{"compound": "Fe3Sb", "space_group": "P63/mmc", "system": "(11-20) surface", "method": "r2SCAN", "work function [eV]": 4.25}
{"compound": "MoO4Sb", "space_group": "I41md", "method": "r2SCAN+U", "largest altermagnetic splitting [eV]": 0.47, "mean altermagnetic splitting [eV]": 0.077, "lead of the best altermagnetic order over the best other [meV per magnetic atom]": 4.5}
{"compound": "ZnGa2S4 (zinc gallium sulfide)", "space_group": "P-42m", "system": "(001) slab", "method": "r2SCAN", "surface energy [J/m²]": 0.61}
{"compound": "Y4TiSb5 (yttrium titanium antimonide)", "space_group": "P-3m1", "method": "r2SCAN+rVV10", "formation energy [eV per atom]": -1.11}
{"compound": "N2O7Pt", "space_group": "P21", "method": "r2SCAN+rVV10", "magnetic moment [μB per atom]": 0.00}
{"compound": "LuCr4Si2 (lutetium chromium silicide)", "space_group": "Pnnm", "method": "r2SCAN", "remark": "the magnetic order is undecided", "magnetic moment [μB per atom]": 0.11}
{"compound": "Ti6Fe24AlSi17", "space_group": "Immm", "system": "double counting: fixed, bands: pbesol, kelvin: 600", "method": "PBEsol+DMFT at 600 K with a fixed double counting, paramagnetic", "paramagnet's gap by DMFT [eV]": 0.0, "mass enhancement by DMFT": 1.20, "electronic heat capacity coefficient γ by DMFT, per formula unit [mJ/(mol K²)]": 9.6, "paramagnet's largest lasting local moment along one axis by DMFT [μB]": 0.07, "largest instantaneous local moment along one axis by DMFT [μB]": 1.58}
{"compound": "NaMn2Ge2", "space_group": "I4/mmm", "method": "r2SCAN", "magnetic moment [μB per atom]": 0.00}
{"compound": "ordered FeGe0.2Si0.8", "space_group": "R-3m", "method": "r2SCAN", "formation energy [eV per atom]": -0.13}
{"compound": "Be7S4Se10Zn7", "space_group": "P3", "method": "r2SCAN", "magnetic moment [μB per atom]": 0.00}
{"compound": "Mg3N2Se2V", "space_group": "P21/m", "method": "r2SCAN+rVV10", "volume [Å³ per atom]": 15.4}
{"compound": "Ni3O4 (nickel oxide)", "space_group": "Cmmm", "method": "r2SCAN+U", "calculated band gap [eV]": 1.21}